Computed values

compound; space group; case; theory; shortest Sb–Mg separation, defect charge 0 [Å]; off-center displacement of Sb (charge state 0) [Å]
Mg3CdTe4; P-43m; antimony dopant on a tellurium site (SbTe), atomically ordered alloy; DD-RSH-CAM; 2.81; 0.07